First-principles data

| Formula | Symmetry | System | Method | Remark | Result |
|---|---|---|---|---|---|
| MgIr8 | I4/mmm | (100) facet, slab thickness = 8.2 Å | DFT (r2SCAN) | - | density of states N(E) averaged over approximately EF ± 0.2 eV 1.188 states/eV per atom |
| MgSc2Au4In | R-3m | - | DFT (r2SCAN) | - | density of states N(E) averaged over approximately EF ± 0.2 eV 0.444 states/eV per atom |
| SrPtAuSn2 | - | film with its surfaces parallel to the (100) planes, thickness t ≈ 9 Å (ordered-cell indices), Ge substitution at the outermost Sn sites | DFT (r2SCAN) | doubtful | density of states N(E) averaged over approximately EF ± 0.2 eV 0.526 states/eV per atom |
| FeCuO | P4/nmm | - | DFT (r2SCAN) | not the ground state | density of states N(E) averaged over approximately EF ± 0.2 eV 0.613 states/eV per atom; DOS spin polarization near EF -56.40 %; maximum atom-resolved spin moment 3.563 μ_B |